BaRh2 (Imma, orthorhombic) / DFT-r2SCAN / enthalpy of formation 0.05 eV atom⁻¹
Pd13Tl3 (P4/mmm, tetragonal) / DFT-r2SCAN / enthalpy of formation -0.17 eV atom⁻¹
Sn impurity in strained Ge(001) under I (ε = +2.5%, Δμ_I = −0.3 eV) / DFT-r2SCAN / surface energy γ 0.575 J/m² / distance from a phase boundary 0.43 eV / segregation energy E_seg -0.344 eV
BaRh (Cmcm, orthorhombic) / DFT-r2SCAN / ρ 6.55 g/cm3 / energy relative to the most stable decomposition products 7 meV/atom / crystal binding energy relative to isolated atoms 3.94 eV atom⁻¹ / total density of states (TDOS) at E_F 0.63 per eV per atom
Ni3Bi2As2 (P-3m1, trigonal) / DFT-r2SCAN / magnetic moment 0.00 μB/atom
ScNi (Pnma, orthorhombic), NSP calculation / DFT-r2SCAN / ρ 5.28 g/cm3 / crystal binding energy relative to isolated atoms 4.79 eV atom⁻¹ / total density of states (TDOS) at E_F 0.694 per eV per atom
monoclinic KClO3 / r2SCAN+rVV10 / magnetic moment 0.00 μB/atom
LuFe2Si2 (I4/mmm, tetragonal) / DFT-r2SCAN / enthalpy of formation -0.56 eV atom⁻¹
Li4La3Ge4 (Immm) / DFT-PBE / magnetic moment 0.00 μB/atom
TmCu2ScS4 (P2/m) / DFT-r2SCAN (remark: 4f levels left out) / theoretical E_g 0.93 eV
Ga3InAs2Sb2 at −2% strain / DFT-PBEsol / energy relative to the constituent binaries 53.0 meV/atom
LiP (P21/c, monoclinic) / DFT-HSE06 / theoretical E_g 1.49 eV